C2 N1 Zr3 (space group No. 71) was studied in DFT (PBEsol), where its enthalpy of formation equals -1.32 eV atom⁻¹.
Within DFT (PBEsol), Ge1 Li2 S4 Zn1 (space group No. 121) is found to have an enthalpy of formation of -0.89 eV atom⁻¹.
Within HSE06 hybrid DFT, Pt1 Ru8 (space group No. 139) is found to have an enthalpy of formation of 0.10 eV atom⁻¹.
Cs1 In2 K1 O2 (space group No. 8) was studied in optB88-vdW, where its enthalpy of formation equals -1.36 eV atom⁻¹.
Within HSE06 hybrid DFT, Ta2 W3 (space group No. 139) is found to have an enthalpy of formation of -0.12 eV atom⁻¹.
Ga1 O5 Sr1 Ta1 (space group No. 15) was studied in DFT-LDA (remark: doubtful: it includes the strain energy of another functional's geometry), where its enthalpy of formation equals -2.98 eV atom⁻¹.
Ge2Te (space group Cmcm) was studied in PET-OMAD-S (machine-learned potential) (remark: doubtful: it includes the strain energy of another functional's geometry), where its enthalpy of formation equals 0.04 eV atom⁻¹.
Al3 Ca3 Ge2 Nb1 O14 (space group No. 150) was studied in r2SCAN meta-GGA, where its enthalpy of formation equals -2.98 eV atom⁻¹.
Within optPBE-vdW, Ag8In3Sn (space group R3m) is found to have an enthalpy of formation of 0.04 eV atom⁻¹.
As1 S1 Sc4 Se1 Te1 (space group No. 74) (Imma configuration, 50% heteroatomic pairs) was studied in DFT-LDA, where its enthalpy of formation equals -1.68 eV atom⁻¹.
Y2ZrO3 (space group P-3m1) was studied in MACE-MPA-0 (machine-learned potential), where its enthalpy of formation equals -2.72 eV atom⁻¹.
Within vdW-DF-cx, SPF3 (space group Pnma) (remark: doubtful: it includes the strain energy of another functional's geometry) is found to have an enthalpy of formation of -0.83 eV atom⁻¹.